{"formula": "monoclinic ZrO2", "sg": "P21/c", "case": "Li on Zr's site, charge -2, spin 1/2, about C1 symmetry, nucleus: Zr with 7 O at 2.03 to 2.25 Å, 2.17 Å from the atom with the most spin", "xc": "PBEsol on HSE06 geometries", "remark": "this charge is never the stable one; the sign means little, as η is near 1", "quadrupolar coupling constant of ⁹¹Zr [MHz]": 9.17}